r²SCAN on HSE06 geometries run on baddeleyite (ZrO2), Ga atom occupying a Zr lattice site, charge +1, spin 1, about C1 symmetry, nucleus: Zr with 7 O at 2.06 to 2.27 Å, 3.72 Å from the atom with the most spin (remark: a lower, rearranged state exists; the sign means little, as η is near 1) finished: quadrupole coupling eQVzz/h of ⁹¹Zr = 37.5 MHz